According to HSE06//r2SCAN+rVV10, the reaction O(surface) + 1/2 S2(g) → S(surface) + 1/2 O2(g) on pristine a-InGaZnO4 after substitution of S for 0.9 O/nm² (1.16 nm² surface cell) (remark: not checked against measurements; one patch of a glass that a learned potential made) has an average reaction energy from zero to this coverage of 0.19 eV.
At the HSE06 ΔSCF on r2SCAN+rVV10 geometries level, a Si atom (in Cl2Si; bonded to 2 Cl, and to 2 O of the surface) of the adsorbed product of the step O-H* + O-SiCl3* → (O)2SiCl2* + HCl (earlier: SiCl4 binds at O-H and loses Cl as HCl) on amorphous SiO2 with 4.1 OH per nm² (coverage 0.69 per nm²) (remark: its lab check passed, but had no case like this; one small patch, and a learned potential made the glass; the surface is metastable, as it has a lower form; the product may have lower forms) shows a binding energy E_b of the silicon 2p3/2 level with respect to the vacuum level of the surface without adsorbates (calibrated to one measured line) of 109.59 eV and a Si 2p3/2 BE shift from the substrate signal of 0.68 eV.